DFT results

Compound, Space group, Method, Computed minimum direct energy gap [eV]
MgAl2HfO6, R3, HSE, 7.079
Mg1 O8 P2 Sn1, "C2/m, #12", MS-B86bl, 3.595
TeSe2, C2, RS-DDH, 1.052
ordered MgGeP1.5As0.5, "C2, #5", PBEsol+D3, 1.288
Li2LaYS4, I-4m2, r²SCAN, 2.651
Cd1 Cu2 S3 Se1 Si1, "Cm, #8", evGW0@r2SCAN, 1.683
Ca2Au2STeF2, P4mm, HSE, 1.088
Al2 In1 P2 Sb1, "Cm, #8", DD-r2SCANH, 1.885